C2H5 adsorbed on Ru(0001) precovered with 2.9 CH2CHCH2 per nm², 1.02 nm² cell; rev-vdW-DF2 (remark: this method missed its lab check on clean surfaces); formation energy (against CH4(g) and H2(g)): 0.98 eV; change in adsorption energy from the clean surface (positive if weaker): 0.24 eV
(101) surface of α-cristobalite SiO2 with 4.9 Q³ silanols/nm², band of the C-O stretch of CO bonded to Ru (the higher in wavenumber of 2 such; one mode per cell) at the reacting site after the step O-H* + RuCpEt(CO)2 → O-Ru(C5H5)(CO)2* + C2H6, 1.6 nm² cell; PBEsol (remark: such values missed their lab check in r2SCAN+rVV10; the product may have lower forms); harmonic wavenumber: 2063 cm-1